HSE06 hybrid DFT predicts that the H-decorated V_O near the interface of HfO2/SiO2/Si(001), model 2 (d = 1.0 Å from interface 1 (upper Si(001)/a-SiO2 interface) into amorphous SiO2) (remark: one site in one model; shallow levels aren't counted) has a charge state of lowest formation energy with EF at the silicon valence band edge of 1 e and a stable charge state with the Fermi level at the conduction band minimum of Si of 0.00 e.

HSE06 hybrid DFT predicts that oxygen vacancy (V_O) in the vicinity of the Si4O5N2/Si(001) interface (z = 4.7 Å into a-Si4O5N2 (z = 0 at interface 1), bonding neighbors: 2 Si) (remark: one site in one model; shallow levels aren't counted; the defect moves or rebonds away from this site; its rebonding leaves an atom further out short of a bond) has a charge state of lowest formation energy with EF at the silicon valence band edge of 1 e and a stable charge state with the Fermi level at the conduction band minimum of Si of 0.00 e.